Simulation summary

Calculations on Rh2ZnIn [P4/mmm, no. 123] (+1% isotropic strain within the (110) plane) with SCAN yield a density of states N(E) averaged over approximately E_F ± 0.2 eV of 0.313 states/eV per atom and a mean Fermi velocity ⟨v_F⟩ of 6.482 10⁵ m/s. Calculations on MgIr2Ga [P4/mmm, no. 123] (-0.75% isotropic strain within the (100) plane) with r2SCAN meta-GGA yield a density of states N(E) averaged over approximately E_F ± 0.2 eV of 0.247 states/eV per atom, a mean Fermi velocity ⟨v_F⟩ of 9.669 10⁵ m/s, an elastic strain energy of 1.996 meV per atom and an average of the two in-plane principal stresses (tension taken as positive) of -3.050 GPa.